According to Boltzmann equation in r²SCAN, NaLi2BaYCd2Sb4 (P21/m) (temperature: 300) has an average κL at room temperature (BTE, r2SCAN) of 1.04 W m⁻¹ K⁻¹, a 300 K lattice thermal conductivity (LTC) in the lowest-κ direction from r2SCAN Boltzmann transport calculations of 0.81 W m⁻¹ K⁻¹, a ratio of maximum to minimum directional lattice thermal conductivity at room temperature from the Boltzmann transport equation with the r2SCAN functional of 1.57, an average frequency-normalised phonon linewidth at room temperature (Boltzmann transport, r2SCAN) of 4.25 % and an off-diagonal share of the lattice thermal conductivity at room temperature from r2SCAN Boltzmann transport of 18.59 %.
According to Boltzmann equation in r²SCAN, Bi2SnMg4Ca (Amm2, orthorhombic) has an off-diagonal share of the lattice thermal conductivity at room temperature from r2SCAN Boltzmann transport of 7.38 %, a ratio of maximum to minimum directional lattice thermal conductivity at room temperature from the Boltzmann transport equation with the r2SCAN functional of 2.16, a 300 K lattice thermal conductivity (LTC) in the lowest-κ direction from r2SCAN Boltzmann transport calculations of 1.10 W m⁻¹ K⁻¹, an average frequency-normalised phonon linewidth at room temperature (Boltzmann transport, r2SCAN) of 2.79 % and an average κL at room temperature (BTE, r2SCAN) of 1.74 W m⁻¹ K⁻¹.